When As₂TeSe₂ (C2/m, #12) is calculated with rev-vdW-DF2, the density is 5.64 g/cm³ and the energy above competing phases is 2 meV/atom.